Computed values

ωB97M-V//r2SCAN+rVV10 gives the reaction SiMe3(NMe2) → SiMe3* + NMe2* (dissociative adsorption) on bare monoclinic HfO₂(-111) (surface cell area 1.31 nm²) (remark: r2SCAN+rVV10 missed its lab check on barriers) an activation barrier (from the adsorbed state) of 0.44 eV, a transition-state energy (relative to the separated reactants) of -1.07 eV, a reverse barrier of 0.51 eV and an overall barrier (largest rise from any state to a later one) of 0.44 eV.
rev-vdW-DF2//r2SCAN+rVV10 predicts that the etch step (*N)2SiF2 + H2O(g) → (*N)SiF2(OH) + *NH (H2O breaking the Si-N back bond; once the site has reacted with 1 HF) on a-Si₃N₄ (NH₂ areal density = 4.3 nm⁻², NH areal density = 4.3 nm⁻²) (1.16 nm² slab cell, reaction at the Si with starting bonds of 1.59 and 1.60 Å to F and 1.72 and 1.73 Å to N, of which the 1.72 Å one is cleaved) (remark: r2SCAN+rVV10 missed its lab check on barriers; its edge-sharing tetrahedra may be unusually reactive; one patch of a glass that a learned potential made; one site of one small amorphous model; the surface is metastable, as it has a lower form) has an activation barrier (from the adsorbed state) of 1.60 eV, a transition-state energy (relative to the separated reactants) of 1.00 eV and a reverse barrier of 1.32 eV.